Simulation summary

crystal; space group; case; functional; remark; relaxed ΔW_sep per Te atom (bulk-to-surface E_seg, negative if embrittling) [eV]; relative change in relaxed work of separation with respect to the pure crystal [%]; energy per unit cross-sectional area to cleave into two relaxed surfaces [J/m²]
aluminum nitride; No. 186; decohesion at a (10-10) layer of tellurium atoms substituting for nitrogen, wurtzite-type, 1 Te per 4 planar primitive cells (1.62 at./nm²), electrically neutral cell, fracture through the 1.79 Å gap between atomic planes, Al and N in the outermost layer of each face; r2SCAN; "not checked against measurements; may depend on the slab's thickness"; -7.99; -42.7; 2.77